Calculated properties

* low-density a-InGaZnO4 model with ρ = 4.75 g·cm⁻³, In atom (bonded to 4 O; 3.83 Å from the defect) at an O vacancy holding one H (charge +1; as H on metal; the missing O was bonded to 3 In; nearest metals In at 2.0 Å, In at 2.2 Å, In at 2.3 Å, Ga at 3.2 Å and Zn at 3.6 Å): HSE06 on r²SCAN geometries (remark: such values missed their lab check, which had only other elements; a learned potential made the glass) C_Q (e²qQ/h) of ¹¹⁵In -125 MHz